First-principles data

Q: What does r²SCAN give for the Bi_{Mn} defect in magnesium manganese hafnium selenide MgMnHfSe4 (#74) (substitution level 1/4)?
A: The substitution energy is 1.8 eV.

Task: estimate the r2SCAN+D3(BJ) result for a (11-20) slab of niobium tungsten titanium carbide Nb2WTiC4 (#160) (7.7 Å thick film).
Answer: D(E) averaged from about 0.2 eV below to about 0.2 eV above EF 0.448 states/eV per atom